Calculated properties

When interstitial C in Cu3Si (space group P63/mmc) is calculated with DFT (r2SCAN), the binding energy of one added C atom is -3.02 eV, the volume that one added C atom takes up is 9.1 Å³ and the change of the cell's net moment with one C atom added is 0.00 μB.
We ran DFT (r2SCAN) on interstitial C in Ca2Pd9As3 (space group C2/c) and found that its binding energy of one added C atom is -2.42 eV, its volume that one added C atom takes up is 8.1 Å³ and its change of the cell's net moment with one C atom added is 0.00 μB.
When C in an interstitial position (C_{i}) in Al6Pt4Sm (space group #187) is calculated with DFT (r2SCAN) (remark: 4f moments left out), the binding energy of one added C atom is -2.54 eV, the volume that one added C atom takes up is 7.6 Å³ and the change of the cell's net moment with one C atom added is 0.00 μB.
We ran r2SCAN+rVV10 on C in an interstitial position (C_{i}) in wurtzite MgTe and found that its binding energy of one added C atom is -5.20 eV, its volume that one added C atom takes up is 13.7 Å³ and its change of the cell's net moment with one C atom added is 2 μB.
We ran DFT (r2SCAN) on interstitial C in Y3Zn7Ga4 (space group C2/m) and found that its binding energy of one added C atom is -1.42 eV, its volume that one added C atom takes up is 10.3 Å³ and its change of the cell's net moment with one C atom added is 0.00 μB.